With PBEsol ΔSCF on r²SCAN+rVV10 geometries, we obtain for a B atom (in C2H6B; bonded to 2 C, and to 3 Ir of the surface) of reacted BMe3 (split into C2H6B (on Ir) and CH3 (on Ir)) on bare Ir(111) (coverage 0.98 per nm²) (remark: its lab check passed, but had no case like this; other products may be lower) a B 1s binding energy (referenced to the Fermi level, calibrated to one measured line) of 188.73 eV.
Calculations on t-phase HfO2 (P42/nmc) with 6.25% In (cation-site basis) and 1.56% compensating O vacancies (O-site basis) (on a (111) polar-phase template at -2% epitaxial strain, in its own energetically favored orientation, one Hf30In2O63 quasirandom configuration) with r²SCAN+rVV10 (remark: not checked against measurements; the tetragonal cell is distorted, and is tetragonal only on average) yield an average high-frequency dielectric constant ε_∞ of 4.60.
Calculations on the reaction Co(acac)2* → Co(CH3C(O)CHC(CH2)O)(acac)* + H* on Si-terminated CoSi2(111) (acac: acetylacetonate) with r²SCAN+rVV10//rev-vdW-DF2 (remark: this method puts whole depositions too far uphill; may be bound too weakly, as this method favours another spin) yield a surface reaction energy ΔE, each adsorbate in its own cell of -0.21 eV.
With RPBE//rev-vdW-DF2, we obtain for the reaction 1/2 [NiCl2]2(g) + 6 SiH2I2(g) → NiSi2(s) + 3 SiI4(g) + SiCl2(g) + 6 H2(g) (remark: this method missed its lab check, putting depositions too far uphill) an electronic energy of reaction of -1.28 eV, a ΔG at 200 °C with each gas at 1 bar of -2.68 eV, a ΔG at 300 °C with each gas at 1 bar of -2.92 eV and a ΔG at 400 °C with each gas at 1 bar of -3.18 eV.
Calculations on an O atom (bonded to 2 Ga and 1 Zn at 1.85 to 2.04 Å) (the lower in coupling of 2 such) in a-In–Ga–Zn–O with cation ratio In:Ga:Zn = 1:3:2 (undefected host, quenched structure no. 7) with HSE06 on r²SCAN geometries (remark: such values missed their lab check; a learned potential made the glass) yield a ¹⁷O C_Q of 4.27 MHz.
With B2GP-PLYP-D3(BJ)//ωB97X-D3(BJ), we obtain for the NbCl4(OH2) + Cl⁺ + 2e⁻ channel in the electron ionization of gas-phase NbCl5(OH2) (remark: not checked against measurements) a thermochemical onset at 0 K of 15.89 eV.
Calculations on the etch step *Ag + *Br → AgBr(g) (the Ag is an adatom, and takes Br from the terrace) on Ag(111) with 0.9 Br/nm² on the terrace (lateral cell area of 1.15 nm²) with RPBE//r²SCAN+rVV10 (remark: not checked against measurements) yield a reaction energy to the separated products of 1.11 eV, a reaction energy with the adsorbed products as the final state of 0.01 eV and an energy change on desorption of the gaseous product of 1.10 eV.
Calculations on NiAl (CsCl structure) Σ3 (111)[1-10] STGB containing Cu substituted for Al (boundary loaded with 1.76 solute atoms per nm²) with r²SCAN + Landauer transport (remark: this method missed its lab check on pure metals' clean boundaries; the solute hardly binds there; the solute's site lies off the boundary plane; may not be converged) yield an additional specific resistance due to the solute of 0.092 fΩ m², an AR of 0.792 fΩ m², a ⟨R⟩, average electron reflection probability of 46.1 % and a G/A (Landauer) of 0.5825 ×10¹⁵ S/m².
Calculations on the Rh(111)/Ir(111) interface between fcc Rh and fcc Ir (the lowest in energy of 3 small samples, listed from the bottom up, strained by up to 0.6%, close-packed rows parallel, with about 50% of the atoms exchanged at random between the two interfacial planes) with r²SCAN + Landauer transport (remark: this method missed its lab check on sharp joins of pure metals; the mixing is imposed, and needn't be stable; it has moments that may be an artifact) yield an AR of 0.0760 fΩ m², an average electron reflection coefficient, incident from the bottom Rh of 19.4 %, an average reflection probability R for electrons incident from the upper Ir side of 7.55 % and a G/A (Landauer) of 1.770 ×10¹⁵ S/m².
Calculations on C6H6 on the (111) surface of rhodium with r²SCAN+rVV10//rev-vdW-DF2 (remark: the same calculation in rev-vdW-DF2 missed its lab check on binding energies; some starts fell apart, so it may be short-lived; the slab's lower magnetic state isn't used) yield a harmonic free energy of adsorption at 10 Pa and 200 °C of -1.52 eV, a harmonic free energy of adsorption at 10 Pa and 300 °C of -1.25 eV and a harmonic free energy of adsorption at 10 Pa and 400 °C of -0.98 eV.
With scalar-relativistic MP2, we obtain for an isolated pair of neutral Sc and Te atoms (lowest electronic state found, relative to the separate atoms) (remark: not checked against measurements) an interaction energy at a separation of 0.25 Å of 11147.3 eV, an interaction energy at a separation of 0.3 Å of 7226.5 eV, an interaction energy at a separation of 0.35 Å of 4873.7 eV, an interaction energy at a separation of 0.4 Å of 3424.7 eV, an interaction energy at a separation of 0.45 Å of 2492.3 eV and an interaction energy at a separation of 0.5 Å of 1863.2 eV.
Calculations on the reaction [C2H3O2]* + HfCl4 → Cl* + [C2H3O2]HfCl3 at a full inhibitor layer of acetic acid (bound by AcOH + OH* → C2H3O2* + H2O; 3.4 per nm²), less one molecule per cell, on model native oxide of W: a-WO3, 4.1 OH nm⁻² (lateral cell area: 1.46 nm²) with r²SCAN+rVV10 (remark: not checked against measurements; in the adsorbed product the ligand only bridges to the surface; one patch of a glass that a learned potential made) yield a reaction energy to the adsorbed products, relative to the separated reactants of -0.33 eV.